{"formula": "double perovskite barium indium tantalate", "case": "W incorporated on the Ta sublattice", "xc": "r²SCAN with HSE06 band edges", "remark": "further charges may be stable", "trap level Et − Ev (+1/0) [eV]": 4.12, "trap depth Ec − Et (+1/0) [eV]": 1.76, "trap level Et − Ev (0/-1) [eV]": 4.60, "trap depth Ec − Et (0/-1) [eV]": 1.28}